Relaxed structures from a DFT study of Ba on Hf's site next to Zr on Hf's site in HfO2 (P21/c)

They can include metastable forms, forms that only their symmetry keeps from distorting, and reference structures, such as a clean host or a free molecule. Many lattices were held, and may come from another functional. Learned potentials proposed many of the starting structures, and made any amorphous part.

A supercell with the defect (1 Ba, 46 Hf, 96 O and 1 Zr atoms, charge -2), relaxed in r2SCAN:
144
Lattice="-4.2489 10.3633 -5.2169 4.2489 10.3633 5.2169 11.0918 -5.1816 -5.2374" pbc="T T T"
Ba 7.835 5.216 -9.026
O 6.007 6.625 -7.806
O 6.711 9.056 -7.749
O 6.423 3.641 -7.642
O 8.458 0.846 -7.03
O 3.303 5.986 -7
O 8.46 11.239 -7.014
Hf 5.1 10.121 -6.769
Hf 5.075 4.968 -6.744
O 8.565 6.046 -6.719
Hf 7.28 2.34 -6.306
Hf 7.295 7.527 -6.301
Hf 2.207 7.551 -6.323
O 9.033 3.41 -6.093
O 3.939 8.596 -6.06
O 8.986 -1.688 -6.046
O 3.903 3.441 -6.023
O -1.217 8.632 -6.02
O 9.03 8.648 -6.042
O 10.722 -3.805 -5.531
O 5.72 1.244 -5.329
O 10.848 1.278 -5.346
O 0.654 6.404 -5.346
O 5.72 6.411 -5.277
O 10.898 6.458 -5.293
O 10.838 11.54 -5.335
O 0.618 11.59 -5.318
O 5.693 11.596 -5.342
O 6.232 3.921 -5.093
O 1.148 9.079 -5.14
O 6.224 9.102 -5.13
O 8.029 1.73 -4.388
O 2.921 6.939 -4.392
O 2.905 12.099 -4.395
O 7.982 12.078 -4.421
O 7.98 6.998 -4.308
Hf 9.8 -2.405 -4.151
Hf 9.759 2.804 -4.164
Hf 9.683 13.125 -4.166
Hf 4.667 2.811 -4.132
Hf -0.386 7.929 -4.145
Hf 4.661 7.986 -4.138
Hf 9.757 7.988 -4.141
Hf 4.639 13.147 -4.146
Zr -0.443 13.203 -4.144
Hf 6.876 0.198 -3.692
Hf 11.991 0.229 -3.714
Hf 1.786 5.386 -3.699
Hf 6.868 5.401 -3.7
Hf 11.972 5.416 -3.706
Hf 1.732 10.544 -3.666
Hf 6.85 10.553 -3.706
Hf 11.978 10.57 -3.724
Hf 6.863 15.755 -3.718
O 8.603 4.348 -3.469
O 3.532 4.369 -3.469
O 3.535 9.546 -3.461
O 3.499 14.694 -3.451
O 8.573 14.702 -3.459
O 8.604 -0.873 -3.44
O 8.598 9.522 -3.44
O -1.09 9.564 -3.371
O 10.391 11.604 -2.76
O 5.3 1.327 -2.713
O 10.391 1.336 -2.747
O 0.201 6.501 -2.715
O 5.301 6.533 -2.703
O 10.376 6.51 -2.727
O 0.237 11.739 -2.66
O 5.313 11.696 -2.733
O 5.287 16.883 -2.737
O 5.801 -1.346 -2.513
O 5.811 3.835 -2.509
O 10.874 3.844 -2.533
O 0.688 3.864 -2.515
O 5.813 9.02 -2.513
O 10.905 9.003 -2.523
O 5.793 14.191 -2.514
O 0.711 14.25 -2.476
O 0.974 8.99 -2.423
O 7.602 0.822 -1.789
O 2.516 6.023 -1.792
O 7.578 5.996 -1.758
O 12.684 6.057 -1.835
O 2.536 11.236 -1.785
O 7.605 11.207 -1.792
O 2.515 16.378 -1.776
O 2.473 0.828 -1.743
Hf 4.22 -0.227 -1.514
Hf -0.899 4.974 -1.518
Hf 4.269 4.981 -1.534
Hf 9.324 4.962 -1.537
Hf 9.339 10.144 -1.546
Hf -0.833 10.155 -1.451
Hf 4.237 10.153 -1.538
Hf -0.9 15.325 -1.518
Hf 4.246 15.318 -1.541
Hf 1.338 2.422 -1.105
Hf 6.436 2.353 -1.086
Hf 11.496 2.374 -1.119
Hf 1.375 7.543 -1.072
Hf 6.442 7.559 -1.086
Hf 11.547 7.565 -1.092
Hf 6.449 12.736 -1.09
Hf 1.346 12.753 -1.076
Hf 1.304 17.911 -1.108
O 3.138 3.445 -0.941
O 8.173 3.405 -0.857
O 13.089 3.533 -0.829
O 3.127 8.608 -0.811
O 8.18 8.605 -0.84
O 3.087 13.807 -0.829
O 0.011 19.228 -0.154
O 4.875 6.444 -0.092
O 9.97 6.435 -0.124
O 4.888 11.617 -0.131
O 10.429 3.926 0.097
O 0.232 3.982 0.082
O 5.416 3.953 0.088
O 0.248 9.112 0.128
O 5.407 9.12 0.089
O 10.47 9.112 0.097
O 0.27 14.261 0.12
O 5.386 14.282 0.105
O 2.038 2.104 0.793
O 7.171 6.935 0.832
O 12.274 6.924 0.809
O 2.072 6.954 0.846
O 2.098 12.09 0.82
O 7.18 12.111 0.837
O 2.026 17.355 0.855
Hf 3.821 8 1.083
Hf 8.907 7.988 1.076
Hf 3.81 13.17 1.08
Hf 6.014 5.398 1.533
Hf 6.012 10.579 1.516
O 2.693 4.458 1.758
O 2.613 9.509 1.778
O 7.755 9.517 1.79
O 2.635 14.697 1.779
O 4.459 11.698 2.439
O 4.454 6.542 2.513
O 4.96 9.044 2.656
Hf 3.317 10.146 3.657
